Calculated properties

Formula & Space group & System & Method & Remark & Result \\
\hline
Sr$_2$AgGa & #38 & - & PBEsol & - & calculated band-gap energy 0.00 eV \\
Pt$_5$Se$_8$Te$_2$ & #156 & phosphorus-on-selenium substitution (site 2 of 8), substituted fraction x = 1/32 & LDA & - & density of electronic states g(E) within roughly 0.4 eV on either side of the Fermi level 0.321 states/eV per atom \\
Rh$_3$CoNi$_3$Al$_7$ & #1 & neutral antisite cobalt on the nickel sublattice (next to 8 Al, 2 Co and 4 Rh), supercell size: 28 atoms, reference: pure elements & r²SCAN-L & doubtful: it includes the strain energy of another functional's geometry & defect formation enthalpy ΔH$_f$ -0.01 eV \\
CsNdS2 & R-3m & - & LDA & - & density of electronic states g(E) within roughly 0.2 eV on either side of the Fermi level 3.375 states/eV per atom; average band velocity magnitude at E$_F$ 0.304 10⁵ m/s; spin polarisation in the vicinity of the Fermi level 100 %; maximum site-projected spin moment 3.077 μ_B \\
osmium ditelluride (OsTe$_2$) & #58 & (100)-oriented surface, t$_{film}$ = 10.5 Å & MS-PBEl & doubtful & work function 4.53 eV \\
HgGaSbTe & #160 & (11$\bar{2}$0)-oriented surface, t$_{film}$ = 8.9 Å & N12-SX & - & electron affinity 3.64 eV \\
MgAu8Al2 & C2/m & (100) surface, 13.8 Å film & HSE06 & doubtful & density of electronic states g(E) within roughly 0.2 eV on either side of the Fermi level 0.192 states/eV per atom \\
Ag$_7$Cu$_2$ & #12 & (100)-oriented surface, t$_{film}$ = 4.3 Å & BEEF-vdW & doubtful & density of electronic states g(E) within roughly 0.2 eV on either side of the Fermi level 0.336 states/eV per atom \\
La4Zn3Ga & R-3m & (11-20) surface, 7.8 Å film & PBEsol & doubtful: the cell's symmetry or starting geometry may have kept it from a lower structure & work function 3.17 eV \\
K$_4$SrCd$_3$Bi$_4$ & #121 & - & HSE06 & doubtful: it includes the strain energy of another functional's geometry & energy relative to the composition-weighted average of KSrBi and KCdBi in their P4/nmm forms -12.19 meV per atom \\
tungsten (W) & #229 & substitutional lithium dopant, substituted fraction x = 1/32 & r²SCAN+SOC & - & density of electronic states g(E) within roughly 0.4 eV on either side of the Fermi level 0.381 states/eV per atom \\
D024 TiPt$_3$ & #194 & hafnium-on-titanium substitution (site 2 of 2), substituted fraction x = 1/8 & r2SCAN & - & lattice parameter along the a axis 5.568 Å; c-axis lattice parameter 9.061 Å; average distance from the dopant site to its 12 nearest neighbors 2.803 Å; change in average atomic volume 0.879 % \\
Ca$_2$PtNi$_3$ & #166 & neutral interstitial carbon, simulation box of 24 atoms & r2SCAN & - & maximum atomic displacement in the host lattice 0.289 Å \\
Fe$_4$Co$_3$PtNi$_2$ & #99 & - & r2SCAN & - & minimum optical phonon frequency ω$_{min}$ at the Γ point (imaginary modes negative) 75.84 cm^-1 \\
Zr$_4$Cu$_3$AuIn$_4$ & #215 & - & PBEsol & - & optical reflectance for 589 nm light 51.60 %; real part of the complex refractive index at 589 nm 4.014; optical extinction coefficient at a wavelength of 589 nm 2.834; real part of the complex refractive index at 193 nm 1.348; optical extinction coefficient at a wavelength of 193 nm 2.360 \\
BaSrCdAs2 & Cmc21 & (110) surface, 8.7 Å film & PBEsol & - & electron affinity 2.15 eV \\
Li$_2$SeI$_6$ & #148 & isolated sheet, 3L & PBEsol+D3(BJ) & - & ionization potential 6.15 eV \\
trirutile LiNbWO$_6$ & - & (100)-oriented surface, t$_{film}$ = 9.4 Å & optPBE-vdW & - & calculated band-gap energy 3.02 eV \\
ScCo$_2$In & #123 & neutral cobalt vacancy defect, simulation box of 32 atoms & r2SCAN & - & average displacement of first-nearest-neighbor atoms away from the defect site 0.003 Å; maximum atomic displacement in the host lattice 0.063 Å \\
CdGeN2 & I-42d & (110) surface, 8.6 Å film & PET-OMat-S (machine-learned potential) & - & surface energy σ 1.37 J/m^2 \\
Nb$_6$WZn & #139 & neutral niobium vacancy defect (8-fold site), supercell size: 32 atoms, reference: pure elements & PBEsol & - & defect formation enthalpy ΔH$_f$ 2.77 eV \\
Sc$_3$NiCu$_2$ & #65 & (010)-oriented surface, t$_{film}$ = 20.2 Å & PBEsol & - & work function 3.52 eV \\
ZrTi2N & Cmmm & neutral Ti vacancy, 36-atom cell & r2SCAN & - & density of electronic states g(E) within roughly 0.4 eV on either side of the Fermi level 0.676 states/eV per atom \\
Ag$_2$CuIn$_4$ & #12 & (001)-oriented surface, t$_{film}$ = 10.5 Å & r2SCAN & doubtful & density of electronic states g(E) within roughly 0.2 eV on either side of the Fermi level 0.406 states/eV per atom \\
CdZn$_4$SeTe$_4$ & #44 & - & PBEsol & - & calculated lowest direct band-gap energy E$_{dir}$ 0.987 eV \\
SrPb3Ti4O12 & Amm2 & neutral Pb vacancy (site 1 of 3), 40-atom cell, from the pure elements & r2SCAN & - & defect formation enthalpy ΔH$_f$ 4.33 eV \\
MgRh2In & Fm-3m & (110) surface, 8.9 Å film & r2SCAN & - & work function 4.34 eV \\
Mn$_2$Rh$_9$Ni & #123 & cobalt-on-nickel substitution, substituted fraction x = 1/4 & N12 & doubtful & density of electronic states g(E) within roughly 0.4 eV on either side of the Fermi level 1.391 states/eV per atom; spin polarisation in the vicinity of the Fermi level 26.99 %; net μ$_{spin}$ per cell 15.08 μ_B; maximum site-projected spin moment 2.834 μ_B \\
BaAuZn$_2$Ge & #107 & neutral zinc vacancy defect, simulation box of 25 atoms & r2SCAN & - & average displacement of first-nearest-neighbor atoms away from the defect site 0.094 Å; maximum atomic displacement in the host lattice 0.250 Å \\
NbVO$_5$ & #2 & - & PBEsol & doubtful: it relaxed to a cell whose proportions differ from the given one's by over 8% & formation energy per atom -2.51 eV/atom \\
Mg$_7$Y$_3$Ru & #194 & iridium-on-ruthenium substitution, substituted fraction x = 1/4 & MACE-MPA-0 (machine-learned potential) & - & substitution energy E$_{sub}$ -0.98 eV \\
MnPd$_4$Al$_5$ & #123 & (101)-oriented surface, t$_{film}$ = 11.8 Å & PET-OMat-S (machine-learned potential) & - & surface energy σ 1.61 J/m^2 \\